Simulation summary

We ran SevenNet-l3i5 (machine-learned potential) on In$_3$GaS$_3$Se$_3$ [R3, no. 146] and found that its atomic volume is 23.9 A^3/atom.
When C$_2$ClNO [P$\bar{1}$, no. 2] (at 6 GPa) is calculated with r2SCAN+D3(BJ)-ATM, the atomic volume is 13.0 A^3/atom.
We ran DFT-LDA on In5P2As2Sb [I-4m2] and found that its atomic volume is 27.4 A^3/atom.
We ran GGA-PBEsol on Pd3In [Pm-3m] and found that its atomic volume is 15.6 A^3/atom.
When Pd2PtAu [P4/mmm] is calculated with GGA-PBEsol, the atomic volume is 15.2 A^3/atom.
We ran PET-OMat-S+D3(BJ) (machine-learned potential) on Ba$_3$AlN$_3$ [P6$_3$/m, no. 176] and found that its atomic volume is 22.8 A^3/atom.
We ran HISS on AlGaNAs [Pmc2$_1$, no. 26] and found that its atomic volume is 15.7 A^3/atom.
We ran rev-vdW-DF2 on magnesium selenide (MgSe) [P4/nmm, no. 129] and found that its atomic volume is 23.5 A^3/atom.